{"formula": "C", "case": "substitutional P in a sheet, sublattice concentration 1/32", "xc": "HSE", "remark": "doubtful: the result may have an error that comes from the set-up or the analysis", "largest spin moment on one atom [μB]": 0.106}
{"formula": "GeSi2N4", "sg": "P21/m", "case": "neutral Si vacancy (site 1 of 2), 28-atom host supercell", "xc": "SCAN", "largest spin moment on one atom [μB]": 0.767}
{"formula": "Si8O15N", "sg": "C2", "xc": "r²SCAN", "largest spin moment on one atom [μB]": 0.549}
{"formula": "stishovite (SiO2)", "case": "N atom occupying an O lattice site, doped with 12.5% nitrogen", "xc": "GGA-PBE", "remark": "doubtful", "largest spin moment on one atom [μB]": 0.297}
{"formula": "(0001) Gd2O3 surface", "sg": "R-3c", "case": "7.5 Å thick film", "xc": "GGA-PBEsol", "largest spin moment on one atom [μB]": 6.778}
{"formula": "(11-20) O3-type NaCrS2 surface", "case": "8.8 Å thick film", "xc": "r²SCAN", "largest spin moment on one atom [μB]": 2.843}
{"formula": "Cu2ReBr6", "sg": "R-3", "case": "atomically thin sheet, 1 ML", "xc": "rev-vdW-DF2", "largest spin moment on one atom [μB]": 2.172}
{"formula": "Ba3GeO5", "sg": "I4/mcm", "case": "neutral Ba vacancy (8-fold site), 36-atom host supercell", "xc": "DFT-LDA", "largest spin moment on one atom [μB]": 0.493}